First-principles data

* orthorhombic PtNiCu3 (Imm2): LDA density of states within about 0.2 eV of the Fermi level 0.684 states/eV per atom
* In2ZrTe3 (C2/m), (010) surface, 19.2 Å film: PBEsol surface energy 0.6 J/m²
* triclinic RuCoNi3Ag3 (P1): PBEsol mean distance from Ni to its 12 nearest neighbours 2.582 Å
* hexagonal RaO (P63/mmc), (11-20) surface plane, 15.5-Å-thick slab: r2SCAN ionization potential 2.1 eV